r2SCAN molecular dynamics predicts that one impact of a neutral 25 eV He atom on adsorbate-free W(100) (normal incidence, impact parameters 1.29 and 1.64 Å to two top-layer W atoms, slab at 0 K, depth measured from the topmost host atom, positive inward) (remark: one trajectory, not a mean) has a depth of the projectile (at 0.4 fs) of -3.27 Å, a depth of the projectile (at 2.3 fs) of -2.62 Å, a depth of the projectile (at 4.1 fs) of -1.97 Å, a depth of the projectile (at 6 fs) of -1.32 Å, a depth of the projectile (at 8 fs) of -0.68 Å and a depth of the projectile (at 10.2 fs) of -0.04 Å.
r2SCAN molecular dynamics gives one impact of a neutral 15 eV Ar atom on fluorinated monoclinic HfO2(-111) at a coverage of 18.3 F nm⁻² (incident along the normal, aimed at a point 0.1 Å from the highest atom, which is F, on a line that passes 0.08 Å from F 1.8 Å above the top and 0.69 Å from Hf at the top, slab at 0 K, depths below the host's highest atom, negative above it) (remark: one trajectory, not a mean) a depth of the projectile (at 108.1 fs) of -3.86 Å.
r2SCAN molecular dynamics gives one impact of a neutral 5 eV H atom on bare Si(100), with buckled dimers (p(2×2)) (incident along the normal, on a line that passes 1.79 Å from Si at the top and 0.84 Å from Si 1.4 Å below the top, slab at 0 K, depths below the host's highest atom, negative above it) (remark: the slab is thin for this impact; one trajectory, not a mean) a depth of the projectile (at 0.3 fs) of -2.51 Å, a depth of the projectile (at 2.3 fs) of -1.88 Å, a depth of the projectile (at 4.2 fs) of -1.25 Å, a depth of the projectile (at 6.1 fs) of -0.62 Å, a depth of the projectile (at 7.9 fs) of -0.01 Å and a depth of the projectile (at 9.8 fs) of 0.59 Å.
r2SCAN molecular dynamics gives one impact of a neutral 14.3 eV Xe atom on bare Pt(111) (incident at 45° from the normal, on a line that passes 0.94 Å from Pt at the top and 1.90 Å from Pt at the top, slab at 0 K, depths below the host's highest atom, negative above it) (remark: one trajectory, not a mean) a depth of the projectile (at 1.3 fs) of -4.23 Å, a depth of the projectile (at 16.5 fs) of -3.73 Å, a depth of the projectile (at 30.6 fs) of -3.27 Å, a depth of the projectile (at 44.7 fs) of -2.81 Å, a depth of the projectile (at 59 fs) of -2.35 Å and a depth of the projectile (at 74 fs) of -1.94 Å.